Within PET-OMat-S (machine-learned potential), the neutral Rh_{In} defect (site 3 of 3) in tetragonal Ca2RhIn8 [P4/mmm, tetragonal] (33-site supercell, all Δμ = 0 relative to the elemental phases) is found to have an E_f of 0.71 eV.
a (11-20)-oriented rhombohedral ZnAlPS surface [R3m, rhombohedral] (film 5.7 angstroms in thickness) was studied in mTASK, where its E_vac − E_CBM equals 3.63 eV.
Re substituting for Zn in LiNbO3-type ZnTiO3 [R3c] (1 in 8) was studied in DFT (r2SCAN), where its length of lattice vector a equals 5.083 Å, its length of lattice vector c equals 13.86 Å, its average bond length at the dopant site (6 nearest neighbors) equals 2.082 Å and its relative variation of the volume per atom equals 0.398 %.
Within SG4, In2SnO5 [Cmcm] (remark: doubtful) is found to have a direction-averaged hole mass m_h (harmonic mean) of 1.170 m_0.
Within PBEsol+DMFT, trigonal Cs2LiCrBr6 [P-3m1, trigonal] is found to have a calculated band-gap energy of 1.86 eV.
Within rSCAN, orthorhombic KNa4I5 [Immm, orthorhombic] is found to have a calculated widest DOS gap near the Fermi level E_F of 4.218 eV and a calculated E_gap (HOMO-LUMO) of 4.218 eV.
Within hybrid DFT (HSE06), monoclinic InGaAl4Sb4As2 [Cm, monoclinic] is found to have an average distance between Sb and its 4 nearest neighbours of 2.672 Å and an average distance between As and its 4 nearest neighbours of 2.549 Å.
Within r²SCAN+D3(BJ), monoclinic Mo4ReS8Se2 [Cm, monoclinic] is found to have a volume per atom of 18.3 Å³ per atom.
The (110) surface of V3AsN [Cmcm] (11.7 Å film) was studied in r²SCAN+D3(BJ)-ATM (remark: doubtful: the cells may differ in a second way, such as a distortion that only some of them made, so their differences needn't come from the stated change), where its density of electronic states g(E) within roughly 0.2 eV on either side of the Fermi level equals 0.657 states/eV per atom.
tetragonal Ca2CuAgCoO2S2 [I-4m2, tetragonal] was studied in DFT (LDA), where its density of electronic states g(E) within roughly 0.4 eV on either side of the Fermi level equals 0.416 states/eV per atom and its electron spin polarization in an energy window around E_F equals -74.86 %.
Within DFT (r2SCAN), tetragonal WPtAu [P4/nmm, tetragonal] is found to have a volume per atom of 16.2 Å³ per atom.
Within rVV10, the Al_{Te} defect in trigonal InSiTe3 [P-31m, trigonal] (1 out of 18) (remark: doubtful) is found to have a substitution energy of 1.33 eV.
Within DFT (r2SCAN), the Li_{Zn} defect in tetragonal Y2Co2Zn [P4/mbm, tetragonal] (1 out of 6) (remark: doubtful: the cells may be in different spin or electronic states, so their differences needn't come from the stated change) is found to have a substitution energy of -0.94 eV.
rhombohedral SnSi3S6 [R3, rhombohedral] was studied in hybrid DFT (HSE06), where its calculated band-gap energy equals 1.41 eV.
The neutral Nb_{Zr} defect in rhombohedral ZrNb2N3 [R32, rhombohedral] (48-site supercell, all Δμ = 0 relative to the elemental phases) was studied in PET-MAD-S 1.6 (machine-learned potential), where its E_f equals 1.29 eV.
a (10-10)-oriented trigonal CoAuCu4Sn6 surface [P-3m1, trigonal] (film 7.1 angstroms in thickness) was studied in DFT (r2SCAN), where its density of electronic states g(E) within roughly 0.2 eV on either side of the Fermi level equals 0.640 states/eV per atom.
Within DFT (LDA), trigonal HgZn2S3 [P3m1, trigonal] is found to have an electron band mass of 0.11 m_0.
The Ni_{Pd} defect in L12 Pd3Sn (with 8.33% nickel) was studied in DFT (r2SCAN), where its length of lattice vector a equals 3.980 Å, its average bond length at the dopant site (12 nearest neighbors) equals 2.781 Å and its relative variation of the volume per atom equals -1.564 %.
Within hybrid DFT (HSE06), orthorhombic SnGeTe3 [Ima2, orthorhombic] is found to have a density of electronic states g(E) within roughly 0.2 eV on either side of the Fermi level of 0.322 states/eV per atom.
Within hybrid DFT (HSE06), monoclinic Ba5Se3STe [Cm, monoclinic] is found to have an average distance between Se and its 6 nearest neighbours of 3.332 Å and an average distance between S and its 6 nearest neighbours of 3.279 Å.
The (10-10) surface of La3IrNi2Sn3 [P-62m] (6.4 Å film) was studied in DFT (r2SCAN), where its density of electronic states g(E) within roughly 0.2 eV on either side of the Fermi level equals 0.646 states/eV per atom.
The neutral V_{Hf} defect (site 2 of 2) in hexagonal Hf4GeC2S [P-6m2, hexagonal] (supercell of 32 atoms) was studied in DFT (r2SCAN), where its density of electronic states g(E) within roughly 0.4 eV on either side of the Fermi level equals 0.271 states/eV per atom.
Within MACE-MPA-0 (machine-learned potential), Sc3HfO6 [P21/m] is found to have a formation energy from the elements of -3.53 eV/atom.
a (110)-oriented tetragonal Ca5Ag surface [P4/mmm, tetragonal] (film 10.7 angstroms in thickness) was studied in DFT (r2SCAN), where its surface energy equals 0.54 J m⁻².